compound & symmetry & case & functional & remark & result \\
\hline
orthorhombic Ag₃Sn (100) surface & - & film thickness 11.9 Å & r2SCAN & - & density of states N(E) averaged over approximately E_F ± 0.2 eV 0.276 states/eV per atom \\
ordered Ge₂.₅Si₀.₅C (11-20) surface & P3m1, No. 156 & film thickness 7.2 Å & PBEsol & - & average distance from each atom to its closest neighbor 2.110 Å; geometric slab thickness excluding atomic radii 7.024 Å; minimum interatomic distance 1.881 Å \\
ScGaAl₂O₆ & R3, No. 146 & - & PBE & - & atomic volume 10.1 Å^3/atom \\
CaCdBr₄ & C2/m, No. 12 & nanosheet, 1 monolayer & HSEsol & - & electron affinity 3.72 eV \\
Be₅O₄S & R3m, No. 160 & neutral Be vacancy defect (VBe) (site 1 of 5), 40-atom simulation cell & PBEsol & - & mean radial displacement of the defect's first coordination shell (positive outward) 0.156 Å; maximum displacement of a host atom from its unrelaxed position 0.191 Å \\
calcium orthostannate (Ca₂SnO₄) & Pbam, No. 55 & (010) slab, film thickness 4.8 Å & PBEsol & - & surface energy γ 1.36 J/m2 \\
platinum digermanide (PtGe₂) & Pnnm, No. 58 & (010) slab, film thickness 15.7 Å & PBE & - & surface energy γ 1.02 J/m2 \\
Hg₂AsI (11-20) surface & R3m, No. 160 & film thickness 4.4 Å & r2SCAN & doubtful: it includes the strain energy of another functional's geometry & surface energy γ 0.06 J/m2 \\